Task: estimate the hybrid DFT (HSE06) result for the point defect Fe_Cu in infinite-layer SrCuO₂ (1/8 substitution).
Answer: DOS spin polarization near E_F 56.47 %, total magnetic moment per cell 3 Bohr magnetons and largest local spin magnetic moment μ_spin 3.331 Bohr magnetons

Task: estimate the DFT (r2SCAN) result for the (11-20) surface of Ti4C3O [R-3m] (6.1 Å film).
Answer: mean distance to the closest neighbouring atom 2.009 Å, z_max − z_min of the slab's atomic positions 4.635 Å and minimum nearest-neighbour distance 1.960 Å

Q: What does HISS give for the (010) surface of SrSbO2Cl [P21/m] (12.5 Å film) (remark: doubtful: it includes the strain energy of another functional's geometry)?
A: The specific surface energy is 0.42 J/m2.

Task: estimate the hybrid DFT (HSE06) result for a neutral Zr vacancy (6-fold site) in Zr2N2O [C2/m] (30-atom cell, from the pure elements) (remark: doubtful: it includes the strain energy of another functional's geometry).
Answer: formation energy 13.42 eV